- VAg<sub>2</sub>KCl<sub>6</sub> [R3]: r2SCAN+U+rVV10 calculated least direct gap 1.01 eV